Computed values

With PET-OMat-S (machine-learned potential), we obtain for tetragonal WRuNi2 in P4/mmm, #123 an enthalpy of formation of -0.04 eV per atom. Calculations on orthorhombic MoCoRh5Ga in Pmmm, #47 with DFT (PBEsol) yield an average DOS within approximately ±0.2 eV of the Fermi level of 0.769 states/eV per atom. Calculations on WMnMoAl in F-43m with SCAN yield an average DOS within approximately ±0.2 eV of the Fermi level of 0.856 states/eV per atom, an average vF of 2.859 10⁵ m/s, an electron spin polarization in an energy window around EF of -19.79 % and a maximum atom-resolved spin moment of 3.216 μB. With PBEsol+D3(BJ), we obtain for hexagonal AsSeBr in P63mc, #186 a conduction-band effective mass of 0.66 mₑ. Calculations on orthorhombic MoIr5 in Cmmm, #65 with r2SCAN meta-GGA (remark: without LO-TO splitting) yield an ω_max(Γ) of 228 cm-1. Calculations on MgZrIrGa in F-43m with HSE06 hybrid DFT yield a calculated direct band gap of 1.823 eV. With r2SCAN meta-GGA, we obtain for tetragonal SrPd2GeP in I4mm, #107 an average DOS within approximately ±0.2 eV of the Fermi level of 0.417 states/eV per atom. Calculations on trigonal MgCd3Se3Te in P3m1, #156 with GW (G0W0@r²SCAN) yield a calculated direct band gap of 1.376 eV. Calculations on tetragonal TiZn2Sn in P4/mmm, #123 with PET-OMAD-S (machine-learned potential) (remark: without LO-TO splitting) yield an ω_max(Γ) of 252 cm-1. Calculations on cubic Pt7Au in Fm-3m, #225 with DFT-LDA (remark: doubtful) yield an average DOS within approximately ±0.2 eV of the Fermi level of 1.552 states/eV per atom. With r2SCAN meta-GGA, we obtain for TiMoGe4 in C2/m an intrinsic resistivity at 300 K of 17.2 μΩ·cm. With DFT-LDA, we obtain for cubic MgTiRhTl in F-43m, #216 an enthalpy of formation of -0.23 eV per atom. With DFT (PBEsol), we obtain for trigonal GeSi6C in P3m1, #156 (+1.5% (0001) biaxial strain, out-of-plane dimension fixed) an average DOS within approximately ±0.2 eV of the Fermi level of 0.105 states/eV per atom, a ΔE vs. the undeformed cell of 5.474 meV atom⁻¹ and a mean in-plane stress (negative in compression) of 3.190 GPa. With r2SCAN meta-GGA, we obtain for Y2Ga2Se in R-3m an average volume per atom of 22.3 Å³/atom. Calculations on rhombohedral ScIr2Ga4 in R-3m, #166 with DFT (PBEsol) yield an intrinsic resistivity at 300 K of 22.6 μΩ·cm. Calculations on rhombohedral Al3C in R-3m, #166 with AM05 yield an enthalpy of formation of 0.04 eV per atom.